monoclinic zirconia, (O(i) + Nb(Zr)) complex, charge -1, atom: Nb with 8 O at 1.94 to 2.48 Å, part of the defect by PBEsol ΔSCF on r2SCAN geometries (remark: such values missed their lab check, which had only other elements) => Nb 3d XPS chemical shift vs. Nb on the Zr site (q = +1) -0.66 eV
2H-MoS2 [P63/mmc], F on S's site next to Nb on Mo's site, 2H polytype, at the measured lattice, charge 0, atom: Nb with 1 F at 2.22 Å and 5 S at 2.42 to 2.43 Å, part of the defect by HSE06 ΔSCF on r2SCAN geometries (remark: such values missed their lab check, which had only other elements) => Nb 3d XPS chemical shift vs. Nb on the Mo site (q = -1) 0.82 eV